## Cu<sub>2</sub>In<sub>2</sub>SnSb (P-4m2)
RPBE results
formation energy per atom: 0.08 eV per atom

## SrCoSn (Pnma)
PBE results
formation energy per atom: -0.17 eV per atom

## SnGa<sub>2</sub>O<sub>4</sub> (Ama2)
MACE-MPA-0 (machine-learned potential) results
formation energy per atom: -1.83 eV per atom

## NiFe (R-3m)
WC results
remark: doubtful: it includes the strain energy of another functional's geometry
formation energy per atom: 0.02 eV per atom

## Ag5InSnSb (Pmm2)
PBEsol results
formation energy per atom: 0.03 eV per atom

## ScB2N3 (P63/mcm)
LDA results
remark: doubtful: it includes the strain energy of another functional's geometry
formation energy per atom: -1.21 eV per atom

## ordered InSe<sub>0.75</sub>S<sub>0.25</sub> (P3m1), 0% unlike-species pairs, P3m1 ordering
PBE+D3(BJ) results
formation energy per atom: -0.51 eV per atom

## Ga4Sn3Ge (I-42m)
PBEsol results
formation energy per atom: 0.05 eV per atom